Calculated properties

As–Mo pair (neutral atoms, isolated), state: lowest found, energy reference: free atoms by scalar-relativistic Hartree-Fock (remark: not checked against measurements) => V(r = 0.7 Å) 649.7 eV, V(r = 0.8 Å) 398.2 eV, V(r = 0.9 Å) 255.3 eV, V(r = 1 Å) 167.0 eV, V(r = 1.1 Å) 110.5 eV, V(r = 1.2 Å) 73.62 eV
V_O defect in the interface region of a-Al2O3 on a-SiO2, at a depth of 5.9 Å in amorphous SiO2 from interface 1, 2-fold coordinated by Si by r2SCAN (remark: one site in one model; not converged with the cell's size; the same calculation in HSE06 missed its lab check) => effective correlation energy U for defect charge q = +1 0.17 eV, effective correlation energy U for defect charge q = 0 2.95 eV, effective correlation energy U for defect charge q = -1 0.51 eV
gaseous AlCl2(OH), name: dichloro(hydroxo)aluminium by ωB97M-V//ωB97X-D3(BJ) => Cl 3p weight in the hole orbital created by vertical ionization 92 %, O 2p weight in the hole orbital created by vertical ionization 7 %, root-mean-square radius of the orbital emptied on vertical ionisation 2.1 Å
single Mo adatom on one layer of pseudomorphic Pd on Cu(100) by r²SCAN+rVV10 (remark: probably depends on the cell's size; functionals disagree on its spin; the added element's arrangement is assumed) => dTS(ad–Pd), shortest, lowest-barrier hop 2.52 Å, saddle-point height over the outermost atom of the clean surface, lowest-energy hopping path 1.92 Å, atoms-in-molecules (AIM) charge at the saddle point of the minimum-barrier hop 0.67 e, abs(ms) of the adatom from Hirshfeld partitioning, saddle point of the lowest-barrier hop 3.62 Bohr magnetons
Ta(NH3)F3* → TaF3* + NH3* on the N-terminated ε-TaN(10-11) surface by r²SCAN+rVV10//rev-vdW-DF2 (remark: this method puts whole depositions too far uphill) => ΔrE for separately adsorbed species -0.67 eV
HfO2-on-SiO2 dielectric stack on the (001) surface of silicon, O atom (bonded to 2 Si at 1.64 to 1.68 Å and 1 Hf at 2.54 Å; 0.9 Å into the amorphous SiO2 from the SiO2/HfO2 interface nearest the channel's lower face) in a stack by HSE06 ΔSCF (remark: atoms' shifts narrowly missed their lab check; one small model of the interface) => O 1s core-level shift (CLS) from the average BE inside the amorphous SiO2 covering the channel's upper face 0.73 eV
amorphous SiO2 with 4.1 OH per nm², reaction O-H* + AlCl3 → O-AlCl2* + HCl, 1.45 nm² cell, gas at 10 Pa by transition-state theory on rev-vdW-DF2//r²SCAN+rVV10 (remark: this method missed its lab check on sticking probabilities; one patch of a glass that a learned potential made; the adsorbed and transition states count from slightly different forms of the surface; the slab has a lower form) => Arrhenius activation energy for reaction from the adsorbed state (250 °C) 0.59 eV, log10 of the rate constant from the adsorbed state in s⁻¹ at 250 °C 6.1
gaseous MoCpMe(CO)⁺, doublet, cation of: carbonyl(cyclopentadienyl)(methyl)molybdenum by ωB97X-D3(BJ) => Mo Hirshfeld charge 0.59 e, Cp ligand charge (Hirshfeld) 0.27 e, q_Hirshfeld(CH₃) 0.07 e, net Hirshfeld charge on coordinated CO 0.06 e, net Hirshfeld spin population at the Mo site 0.88, total Hirshfeld spin population of the C5H5 fragment 0.09
the reaction CH3CH2OH* → CH3CHOH* + H* on Ir(111) by rev-vdW-DF2 => stretched C-H bond length in the TS geometry (bond breaking) 1.60 Å, imaginary frequency of the transition state (magnitude, rigid slab) 757 cm-1, net Bader charge on the adsorbate in the activated complex 0.17 e, zero-point vibrational energy correction to the forward reaction barrier -0.16 eV
adsorbate-free GaN(10-10), reaction Sc (adatom) + Ga (top layer) → Sc (top layer) + Ga (adatom) (incorporation of an adatom), periodic surface cell, 1.32 nm² by r²SCAN+rVV10 (remark: not checked against measurements) => incorporation energy E_inc, negative for favourable incorporation -1.64 eV
HfSiO4 in non-crystalline form, reaction Si-O + H2 → Si-H + H-O of one molecule with one Si-O bond, a single 1.6 Å bond, picked for its low product energy, between the attacked Si (bound to 4 O) and the leaving O (bound to 2 Si, bond angle 130°) by r²SCAN on r²SCAN+rVV10 geometries (remark: barely checked against measurements; a learned potential made the glass; probably about 0.2 eV too low, to judge by coupled cluster on molecules; the search is unsure in glasses with a metal; the attacked bond doesn't fully break) => ΔE‡ (relative to the separated gas molecule and glass) 1.72 eV, activation energy relative to the molecule's lowest-energy state next to the bond 1.68 eV
the gas-phase protolysis MoBr4 + HI → MoBr3I + HBr by PBE0-D3(BJ)//ωB97X-D3(BJ) (remark: the same calculation in ωB97M-V missed its lab check on activation energies) => enthalpy barrier at 298 K with respect to the free reactants on the triplet potential energy surface 42.2 kJ mol⁻¹